Crystal, System, Functional, Remark, E(neutral) − E(anion) with both at the neutral equilibrium geometry [eV], EA (adiabatic) [eV], Vertical detachment energy (VDE) of the anion [eV]
gaseous RuO2Cl2, name: dichlorodioxoruthenium, B2GP-PLYP-D3(BJ)//ωB97X-D3(BJ), not checked against measurements, 2.47, 3.01, 2.94
gaseous Mn(MeCp), name: (methylcyclopentadienyl)manganese, B2GP-PLYP-D3(BJ)//ωB97X-D3(BJ), not checked against measurements, 0.43, 0.76, 1.22
gaseous n-C3F7I, name: heptafluoro-1-iodopropane, ωB97M-V//ωB97X-D3(BJ), not checked against measurements, 0.10, 1.45, 2.94
gaseous Rh(CO)(CNMe), name: carbonyl(methyl isocyanide)rhodium, ωB97M-V//ωB97X-D3(BJ), "not checked against measurements; unsure, as CCSD(T) disagrees", 0.40, 1.02, 2.03
gaseous MnMe(CO)2, name: dicarbonyl(methyl)manganese, ωB97M-V//ωB97X-D3(BJ), not checked against measurements; spin-contaminated, 0.82, 1.20, 1.69